DFT results

formula & space group & system & method & remark & result \\
\hline
beta-Ga2O3 & C2/m & Fe on Ga's site next to Si on Ga's site, in its lowest form at each charge & DD-r²SCAN & the pair may not be bound; its two charges lie on unlike sites or axes; not checked against measurements & (+2/+1) CTL above the VBM 0.70 eV; pressure coefficient of ε(+2/+1) − E$_{V}$ 15 meV/GPa; linear pressure coefficient of E$_{CBM}$ − ε(+2/+1) 30 meV/GPa \\
initially unpassivated HfN(100) with fluorine adsorbed to an areal density of 19.6 atoms/nm² & - & A = 0.81 nm² per surface cell & RPBE//r²SCAN+rVV10 & a rebuilt layer, which a real surface needn't reach; the slab may be too thin & surface work function 6.88 eV; Φ(modified) − Φ(unmodified) 4.66 eV \\
tetragonal ordered Mg$_{0.5}$Zn$_{0.5}$Se & #115 & $\mathrm{Ge_{Mg}}$ center, alloy with an ordered atomic arrangement & hybrid DFT (HSE06) & a charge may not be stable & full width at half maximum of the emission band at 300 K for electron capture at charge +2 0.46 eV \\
aluminum nitride (AlN) & - & $\mathrm{Sb_{N}}$ center, total magnetic moment 0 μB for q = 0 and 1 μB for q = -1 & DD-r²SCAN & - & acceptor ionization energy (0/−1) 6.06 eV; (0/−1) CTL below the CBM 0.59 eV \\
the reaction TiCl* → Ti* + Cl* on Si/Ti-terminated Ti5Si3(0001) & - & - & harmonic transition-state theory on optB88-vdW//rev-vdW-DF2 & the same calculation in rev-vdW-DF2 missed its lab check on barriers; the program warned about an electronic state & log10 of the reverse rate coefficient in s⁻¹ per surface site at 300 °C, for unit coverages of the reacting species 6.0 \\
cubic titanium monocarbide (TiC) & #225 & bound S–vacancy pair, with the vacancy on the C site,, S coordinated by 6 Ti, vacancy formation energy included, S from H$_{2}$S releasing H$_{2}$, removed C referenced to elemental C & RPBE on rescaled r²SCAN geometries & not checked against measurements & heat of solution without zero-point correction 0.29 eV; dissolution energy with r2SCAN zero-point correction 0.24 eV \\
otherwise H-covered Si(111) & - & band of the Si-H stretch of SiH bonded to three Si (one mode per cell) at the reacting site after the step Si2H6(g) → Si2H5* + H* (at two neighbouring top atoms (bare Si and bare Si)), 1.2 nm² cell & DFT (PBEsol) & not checked against measurements; the product may have lower forms & infrared intensity per cell for polarization perpendicular to the surface 6.9 km/mol \\
cubic ordered In$_{0.25}$Al$_{0.75}$P & #215 & $\mathrm{Mg_{In}}$ center, alloy with an ordered atomic arrangement & hybrid DFT (HSE06) & not checked against measurements & max. stable charge state q 0.00 e; lowest stable defect charge state -1 e \\